r2SCAN on HSE06 geometries gives the germanium-germanium pair (Ge$_{Al}$–Ge$_{Al}$) in aluminum nitride (charge +1, spin 1/2, about Cs symmetry, nucleus: Al with 4 N at 1.88 to 1.90 Å, 3.16 Å from the atom with the most spin, mean of 2 alike) (remark: this charge is never the stable one) a ²⁷Al C$_Q$ of -2.14 MHz and a net unpaired spin inside the atomic Voronoi polyhedron of 0.008 electrons.
DD-PBE0 on HSE06 geometries predicts that the calcium-hydrogen pair (Ca$_{Al}$–H$_{i}$) in alpha-alumina [R$\bar{3}$c] (charge +1, spin 1/2, about C1 symmetry, nucleus: Al with 6 O at 1.79 to 2.24 Å, 2.24 Å from the atom with the most spin) has a ²⁷Al C$_Q$ of -7.76 MHz and a net unpaired spin inside the atomic Voronoi polyhedron of -0.008 electrons.